Simulation summary

Mo [Im-3m, cubic], I–vacancy complex by RPBE on rescaled r2SCAN geometries (remark: not checked against measurements; the small cell strains the interstitial, raising its energy) → log₁₀(N_vac/N_host) for a trapped I fraction of 0.5 at T = 100 °C -131.2, log₁₀(N_vac/N_host) for a trapped I fraction of 0.5 at T = 400 °C -72.5, log₁₀(N_vac/N_host) for a trapped I fraction of 0.5 at T = 800 °C -45.2